Simulation summary

monoclinic Ta2NbVO10 [Pm], biaxial ε∥ = -2.4%, (001) plane
functional: DFT-PBE
remark: doubtful
me*: 3.05 m0

trigonal Zr2GeSiO8 [P3], -0.75% [11-20] uniaxial strain
functional: DFT-PBEsol
me*: 0.80 m0

LaYO3 [P3m1]
functional: DFT-PBEsol
me*: 0.97 m0

rhombohedral magnesium metagermanate [R32], biaxial ε∥ = -1.6%, (11-20) plane
functional: DFT-r2SCAN
me*: 0.34 m0

tetragonal lead scandium tantalate [P4/mmm]
functional: DFT (LDA)
remark: doubtful
me*: 0.42 m0

BN [P63/mmc], -1% biaxial strain in the (0001) plane
functional: DFT (LDA)
me*: 0.49 m0

trigonal Zn3S2Se [P3m1], biaxial ε∥ = -2.4%, (11-20) plane
functional: GLLB-SC
me*: 0.17 m0

tetragonal Ge5SiN8 [I-4], (001) plane strained biaxially by +1%, remaining dimensions unchanged
functional: DFT-PBEsol
me*: 0.23 m0

tin(IV) sulfide, isolated sheet
functional: LAK
me*: 0.37 m0

Ga3SbN4 [Cm]
functional: r2SCAN+rVV10
me*: 0.35 m0

monoclinic TiPtS4 [P2/m], using the ZrPtS4 cell parameters
functional: DFT-PBE
remark: doubtful: the gap is so narrow that the bands may be inverted
me*: 1.38 m0

W2SSe3, isolated sheet, uniaxial strain of +2% in the sheet plane, transverse to the shortest primitive vector
functional: DFT-r2SCAN
me*: 0.31 m0

germanium monosulfide, isolated sheet
functional: revPBE
me*: 0.17 m0

CaPbZr2O6 [I-42m]
functional: RPBE
remark: doubtful
me*: 0.52 m0

rhombohedral KLiNb2O6 [R3]
functional: DFT-PBE
remark: doubtful
me*: 2.21 m0

monoclinic Sc3InGa2N6 [C2], using the Sc3InAl2N6 cell parameters
functional: DFT-PBEsol
me*: 0.50 m0